Simulation summary

At the TASK level, a Si dangling bond (backed by two N and one O) with Sb in place of the Si near the interface of SiO2 on Si3N4 (a-Si3N4 side of interface 2, d = 0.7 Å) (remark: one site in one model; shallow levels aren't counted) shows a preferred charge state for a Fermi level at the valence band top of amorphous Si3N4 of 0.00 e and a stable charge q with the Fermi energy at the amorphous Si3N4 conduction-band edge of -2 e.